Computed values

| Compound | System | Method | Remark | Migration energy of the Hf–vacancy pair on Ru sites along [2-1-10] [eV] | Migration energy of the Hf–vacancy pair on Ru sites along [01-10] [eV] |
|---|---|---|---|---|---|
| Hf interface diffusion at the Ru(0001) ∥ TiN(111) CSL interface (Ti termination) | 16:13 coincidence cell, rotation angle 13.9°, TiN strained by 0.3% and 0.3% | GGA-PBEsol | the same calculation in r2SCAN missed its lab check; an idealized interface | 2.72 | 2.72 |